Calculations on the reaction InMe3 → InMe2* + Me* (dissociative adsorption) on clean monoclinic HfO2 (-111) surface (A_cell = 1.31 nm²) with HSE06-D3(BJ)//r2SCAN+rVV10 (remark: not checked against measurements) yield a pre-reaction adsorption energy (negative = energetically favorable) of -1.65 eV and an energy of reaction from isolated reactants to product of -1.52 eV.
With r2SCAN, we obtain for an O vacancy defect complexed with an O vacancy defect in alpha-Al2O3 (total spin moment of 0 μB in the 0 charge state and 1 μB in the -1 charge state) (remark: such values missed their lab check) an emission FWHM at 0 K for hole capture in charge state -1 of 0.64 eV.
Calculations on a PtSSe (S-Pt-Se from the bottom) on PtSe2 bilayer sliding from AbC AcB to AbC BaC stacking (stacking listed bottom to top, anions in uppercase, layers strained to a common in-plane lattice constant) with r2SCAN+rVV10 (remark: not checked against measurements) yield an areal interlayer binding energy of the AbC BaC stacked bilayer of 21.13 meV/Å², an energy barrier for layer sliding, leaving AbC BaC stacking of 31.34 meV per unit cell, an area-normalized sliding barrier from AbC BaC stacking of 2.722 meV/Å², an energy barrier for layer sliding, leaving AbC AcB stacking of 20.81 meV per unit cell and a peak interlayer shear stress (AbC BaC start) of 625 MPa.
Calculations on an ordered monolayer of the thiol C11H24OS (R-SH → RS* + ½ H2, R = 11-hydroxyundecyl) on clean RuAl(110) with BEEF-vdW on rev-vdW-DF2 geometries (remark: not checked against measurements; r2SCAN+rVV10's magnetism here may be an artefact; a small difference, which magnifies errors) yield a differential reaction energy per molecule from 3.19 to 3.99 molecules/nm² (negative = favorable) of -3.4 eV and a differential reaction energy per molecule from 3.99 to 5.32 molecules/nm² (negative = favorable) of -2.1 eV.
With binary-encounter-Bethe (BEB) theory on G0W0 levels//ωB97X-D3(BJ), we obtain for gaseous NbF4(OiPr) (name: tetrafluoro(isopropoxo)niobium) (remark: not checked against measurements) a total electron-impact ionization cross section Q_ion(200 eV) of 15.7 Å², a total electron-impact ionization cross section Q_ion(500 eV) of 9.93 Å² and a total electron-impact ionization cross section Q_ion(1000 eV) of 6.21 Å².
Calculations on O-deficient site (V_O) with 2 F added, close to the a-HfO2/a-SiO2 interface (distance from interface 1 into the amorphous HfO2: 2.0 Å) with r2SCAN (remark: one site in one model; the defect moves or rebonds away from this site; a lower structure may be missing; not checked against measurements) yield a binding energy (positive if bound) relative to 2 separate atoms of interstitial F 4.7 Å into the amorphous HfO2, Fermi level at the VBM of amorphous HfO2 of 2.73 eV and a binding energy relative to 2 separated F interstitials 4.7 Å deep in amorphous HfO2 (positive for binding), with the Fermi level at the a-HfO2 midgap of 2.17 eV.
Calculations on a Ga atom (bonded to 4 O; 4.00 Å from the defect) at an O vacancy holding two H (charge 0; as two H on metals; the missing O was bonded to 3 Ga; nearest metals Ga at 1.8 Å, Ga at 1.9 Å, Ga at 2.0 Å, Ga at 2.8 Å and Ga at 3.2 Å) in amorphous-phase Ga2O3 with r2SCAN (remark: not checked against measurements; a learned potential made the glass; with the core hole its sign may differ) yield an initial-state gallium 1s core-electron binding energy minus its mean value in the film without defects of 0.45 eV and a change in the atom's initial-state Ga 1s binding energy on introducing the defect of 0.01 eV.
Calculations on a Zn atom (bonded to 4 O and 1 H; to 4 O without the defect; 1.71 Å from the defect) at an O vacancy holding one H (charge -1; as H on metal; the missing O was bonded to 2 Ga and 1 Zn; nearest metals Zn at 1.7 Å, Ga at 1.9 Å, Zn at 2.5 Å, Zn at 3.0 Å and Ga at 3.1 Å) in Ga-Zn-O in the amorphous phase (Ga:Zn at. ratio 1:1) with r2SCAN (remark: such values missed their lab check; a learned potential made the glass; metals trap two of the electrons; includes a lasting rearrangement of the glass; the sign means little, as η is near 1) yield a ⁶⁷Zn quadrupolar coupling constant C_Q of -21.4 MHz and an asymmetry parameter of the nuclear quadrupole interaction of 0.90.
With RPBE on r2SCAN geometries, we obtain for an interstitial Ge atom in Ti3SiC2 [P6_3/mmc] (remark: not checked against measurements; it pushes an atom of Si off its site) a Ge defect formation energy (reference: elemental bulk Ge) of 1.07 eV.
With r2SCAN+rVV10, we obtain for an Al atom (bonded to 3 N, and to O of the surface) of intact adsorbed Al(NMe2)3 on Si(100)-(2×1):H,OH with one of each on every dimer and all OH along the same edge of the row (at a coverage of 0.85/nm²) (remark: the surface is metastable, as it has a lower form; at best metastable, as a reacted form is lower) a shortest Al–N bond of 1.80 Å, a length of the longest aluminum–nitrogen bond of 1.86 Å, an adsorbate–surface Al–O bond length of 1.93 Å and a z − z(top heavy atom of the adsorbate-free surface) of 1.8 Å.
Calculations on an O atom (of a hydroxyl; neighbours Zn at 2.04 Å (which has 4 O), In at 2.17 Å (6 O), In at 2.24 Å (5 O); H at 0.979 Å; 0.98 Å from the defect) at interstitial H (charge +1; as a hydroxyl; nearest metals Zn at 2.5 Å, In at 2.5 Å, In at 2.7 Å, In at 2.7 Å and In at 2.8 Å) in In-Zn-O in the amorphous phase (In:Zn at. ratio 1:2) with LAK with a full core hole on r2SCAN geometries (remark: such values missed their lab check; a learned potential made the glass) yield an O K-edge absorption onset shift relative to the same atom without the defect of 2.20 eV and an O K-edge NEXAFS centroid shift referenced to the same atom without the defect of 1.09 eV.
With RPBE on rescaled r2SCAN geometries, we obtain for an interstitial N atom in WC [P-6m2] (most stable, N replaces an C atom and kicks it out, 1 C around N, host C displaced off lattice sites, μ_N from NH3 decomposing to give off H2) (remark: not checked against measurements) an energy of solution ΔE_sol (ZPE not included) of 4.96 eV and an impurity solution energy after r2SCAN zero-point correction of 4.62 eV.
With harmonic transition-state theory on optB88-vdW//rev-vdW-DF2, we obtain for the reaction Ni(CH2CHCH2)(Cp)* → Ni(CH2CHCH)(Cp)* + H* on Ni/Si-terminated NiSi(010) (axes b < a < c) (remark: the same calculation in rev-vdW-DF2 missed its lab check on barriers; an adsorbate's ring lies on the surface, and has nearly left its metal) a log10 of the backward rate constant in site⁻¹ s⁻¹ at 300 °C and unit coverages of 1.8.
With r2SCAN, we obtain for an O atom (bonded to 3 Ga and 1 Zn; to 3 Ga without the defect; 2.32 Å from the defect) at an O vacancy (charge +2; the missing O was bonded to 2 Ga and 1 Zn; nearest metals Ga at 1.8 Å, Zn at 2.4 Å, Ga at 2.5 Å, Ga at 3.2 Å and Ga at 3.5 Å) in Ga-Zn-O in the amorphous phase (Ga:Zn at. ratio 5:1) (remark: not checked against measurements; a learned potential made the glass; without the cell's charged background, about 0.2 eV higher per unit of positive charge; with the core hole its sign may differ) an initial-state oxygen 1s core-electron binding energy minus its mean value in the film without defects of 1.04 eV and a change in the atom's initial-state O 1s binding energy on introducing the defect of 0.39 eV.
Calculations on the ligand transfer F* + BBr3 → Br* + BFBr2, which hands Br to a top Hf atom (originally bonded to 6 F) on amorphous form of HfF4 (1.39 nm² slab cell) with RPBE//r2SCAN+rVV10 (remark: r2SCAN+rVV10 missed its lab check on barriers; one site of one small amorphous model) yield an activation barrier relative to the initial state of 0.05 eV, an ETS − E_separated reactants of 0.63 eV and an ETS − E_products(ads) of 0.30 eV.
Calculations on a Cl atom (bonded to Hf, and to In of the surface) of intact adsorbed HfCl4 on pristine In0.5Ga0.5As(110) (at a coverage of 0.69/nm²) with r2SCAN ΔSCF on r2SCAN+rVV10 geometries (remark: not checked against measurements; the alloy is an ordered stand-in) yield a Cl 2p3/2 core-electron binding energy shift (ΔCEBE) relative to Cl bound to Hf in an isolated HfCl4 molecule of -1.87 eV, an initial-state term of ΔEB(Cl 2p3/2) relative to Cl attached to Hf in HfCl4 gas of -0.02 eV and an electronic relaxation part of the chlorine 2p3/2 XPS shift, referenced to Cl attached to Hf in HfCl4 vapour of -1.85 eV.
Calculations on a Zn atom (bonded to 4 O; to 5 O without the defect; 2.96 Å from the defect) at interstitial H (charge -1; as H on metal; nearest metals In at 2.0 Å, In at 2.1 Å, In at 2.8 Å, In at 3.0 Å and Zn at 3.0 Å) in In-Zn-O in the amorphous phase (In:Zn at. ratio 2:1) with r2SCAN (remark: not checked against measurements; a learned potential made the glass; usually not the lowest form at this charge; includes a lasting rearrangement of the glass; without the cell's charged background, about 0.2 eV higher per unit of positive charge; with the core hole its sign may differ) yield an initial-state zinc 1s core-electron binding energy minus its mean value in the film without defects of 0.17 eV and a change in the atom's initial-state Zn 1s binding energy on introducing the defect of 0.20 eV.
With r2SCAN, we obtain for an O vacancy near the interface of ZrO2/SiO2 on Si(001) (0.4 Å into the amorphous SiO2 from interface 3, the second interface of SiO2 with ZrO2, at a site bonded to 1 Si + 2 Zr) (remark: one site in one model; not converged with the cell's size; the same calculation in HSE06 missed its lab check) an effective correlation energy U_eff at charge state +1 of -1.62 eV.
With r2SCAN, we obtain for a Zn atom (bonded to 4 O; 3.67 Å from the defect) at an O vacancy holding one H (charge -1; as H on metal; the missing O was bonded to 3 Ga; nearest metals Ga at 1.5 Å, Ga at 1.9 Å, Ga at 2.0 Å, Zn at 2.5 Å and Zn at 3.4 Å) in Ga-Zn-O in the amorphous phase (Ga:Zn at. ratio 1:2) (remark: such values missed their lab check; a learned potential made the glass; it may ionize in a larger cell; metals trap two of the electrons, and in HSE06 such forms are almost never as stable as charge +1) a ⁶⁷Zn quadrupolar coupling constant C_Q of 18.7 MHz and an asymmetry parameter of the nuclear quadrupole interaction of 0.32.
With transition-state theory with Eckart tunneling on ωB97M-V//ωB97X-D3(BJ), we obtain for the gas-phase reaction Si(CH3)3(NHSi(CH3)3) + Si(NH2)(OSiH3)3 → Si(CH3)3(NH2) + Si(CH3)3(NHSi(OSiH3)3) (second reactant: a molecular model of an amino group on oxide; surface modeled: silicon oxynitride) (remark: not checked against measurements) a common logarithm of the high-pressure limiting rate coefficient in cm³ molecule⁻¹ s⁻¹ at 100 °C of -34.2, a common logarithm of the high-pressure limiting rate coefficient in cm³ molecule⁻¹ s⁻¹ at 200 °C of -31.2, a common logarithm of the high-pressure limiting rate coefficient in cm³ molecule⁻¹ s⁻¹ at 300 °C of -29.3 and a common logarithm of the high-pressure limiting rate coefficient in cm³ molecule⁻¹ s⁻¹ at 400 °C of -27.8.
With r2SCAN+rVV10, we obtain for the band of the skeletal bend at C bonded to three C and Ru (the 2nd highest in wavenumber of 3 such; 2 modes per cell) at the reacting site after the step Ru(dmbd)(CO)3 → Ru(dmbd)(CO)2* + CO* (dmbd = 2,3-dimethylbutadiene) on adsorbate-free Mo(110) (1.1 nm² per periodic cell) (remark: such values missed their lab check in r2SCAN+rVV10; the product may have lower forms) a harmonic frequency ω of the band's lowest-frequency mode of 490 cm^-1 and a max. harmonic freq. in the band of 497 cm^-1.
Calculations on an Y vacancy defect in cubic Y2O3 (Y sublattice position coordinated by 6 O atoms, mean separation 2.28 Å, total spin magnetization 0 μB (charge state -1), 1 μB (charge state -2), metastable state of the -1 defect) with HISS (remark: one charge is never the lowest (negative U); a lower electronic state was found; one charge would lose its carrier to a band; such values missed their lab check) yield a full width at half maximum of the emission band at 0 K for electron capture at charge -1 of 0.64 eV.
Calculations on an interstitial As atom in zircon (ZrSiO4) (minimum-energy geometry along the jump path) with PBEsol (remark: a rival form or path lies close; not checked against measurements) yield a lowest diagonal component of the elastic dipole tensor in its principal axes, for charge state +3 and a Fermi level at the valence band edge (positive if it swells the crystal) of 13.2 eV, a middle principal elastic dipole moment at charge +3, Fermi level at VBM (sign convention: positive expands the crystal) of 22.8 eV and a highest principal component of the elastic dipole tensor, P_max (charge state +3, Fermi level at the valence band maximum, positive for expansion of the host) of 28.5 eV.
Calculations on gaseous (SiMe2OMe)2O (name: 1,3-dimethoxytetramethyldisiloxane) with binary-encounter-Bethe (BEB) theory on G0W0 levels//ωB97X-D3(BJ) (remark: not checked against measurements) yield an electron-impact ionisation rate coefficient for Maxwellian electrons at kT = 2 eV of 4.5e-16 m³/s, an electron-impact ionisation rate coefficient for Maxwellian electrons at kT = 3 eV of 4.4e-15 m³/s, an electron-impact ionisation rate coefficient for Maxwellian electrons at kT = 5 eV of 3.3e-14 m³/s and an electron-impact ionisation rate coefficient for Maxwellian electrons at kT = 10 eV of 1.9e-13 m³/s.